Simulation summary

formula, symmetry, case, functional, remark, result
GeLa2Pd2, -, "(100) slab, roughly 11 angstroms thick, using the ordered phase's crystallographic axes, outermost lanthanum atoms replaced by yttrium", DFT (PBEsol), -, electron work function 3.35 eV
Ga4La2PtZn3, P-4m2, "Va_Pt^{0} center, calculated in a cell of 40 atoms", r2SCAN meta-GGA, -, average outward displacement of the defect's nearest neighbors 0.013 Å; largest atomic shift in the host crystal 0.050 Å
AlCu8 (110), I4/mmm, 10.8 Å thick film, HSE06 hybrid DFT, doubtful, N(E) within ~0.2 eV of E_F 0.301 states/eV per atom
Co2In3Zr3, P31m, "Va_Co^{0} center, calculated in a cell of 24 atoms", r2SCAN meta-GGA, -, N(E) within ~0.4 eV of E_F 0.579 states/eV per atom
Al3Ge2SiSr3Zn6, C2, -, r2SCAN meta-GGA, -, calculated bandgap 0.00 eV
Au2MgY (10-10), P6_3/mmc, 8.0 Å thick film, r2SCAN+SOC, doubtful: it includes the strain energy of another functional's geometry, surface formation energy 1.49 J/m²
Ge2In4Sr3 (110), C2/m, 17.2 Å thick film, HSE06 hybrid DFT, -, N(E) within ~0.2 eV of E_F 0.134 states/eV per atom
MgZnSc4Se8, F-43m, -, DFT-LDA, -, calculated bandgap 0.39 eV
C2TaZr (101), P4/nmm, 9.1 Å thick film, r2SCAN+SOC, -, N(E) within ~0.2 eV of E_F 0.234 states/eV per atom
HgNa2Se4Sn, I-4, "In_Hg center, sublattice concentration 1/4", TM, doubtful: it includes the strain energy of another functional's geometry, energy of substitution -0.10 eV
TiRhCo4, F-43m, "Zr substituting for Ti, 1 in 4", BLYP, doubtful: it includes the strain energy of another functional's geometry, energy of substitution -0.29 eV
CrRh2, -, "(010) slab, approximately 14 Å in thickness, {10-10}-oriented with respect to the parent hexagonal axes", DFT (PBEsol), -, N(E) within ~0.2 eV of E_F 1.337 states/eV per atom